DFT results

4H-silicon carbide, vanadium-for-Si substitution, 4H polytype, charge -1, spin 1, on the quasi-cubic site of Si, about C3v symmetry, nucleus: C with 3 Si at 1.84 to 1.85 Å and 1 V at 2.03 Å, 2.03 Å from the atom with the most spin, mean of 3 alike
functional: PBEsol on HSE06 geometries
A_iso(¹³C): -10.9 MHz
b(¹³C) (where A∥ = a + 2b): 0.30 MHz
Voronoi atomic spin population ρ: 0.010 electrons

diamond (carbon), V_C-V_C associate, charge -1, spin 1/2, about Cs symmetry, nucleus: C with 4 C at 1.54 to 1.55 Å, 2.46 Å from the atom with the most spin, mean of 4 alike
functional: PBEsol on HSE06 geometries
remark: may be spin-contaminated
A_iso(¹³C): 19.4 MHz
b(¹³C) (where A∥ = a + 2b): 2.63 MHz
Voronoi atomic spin population ρ: 0.021 electrons